{"compound": "B2 CsI", "method": "revTPSS", "lattice constant a [Å]": 4.613, "expt.": "a = 4.57 Å (CsCl type, 298 K)"}
{"compound": "NaLuS2", "space_group": "R-3m, No. 166", "method": "vdW-DF2", "lattice constant a [Å]": 3.974, "lattice constant c [Å]": 20.110, "expt.": "a = 3.885, c = 19.87 Å (α-NaFeO2 type, X-ray diffraction)"}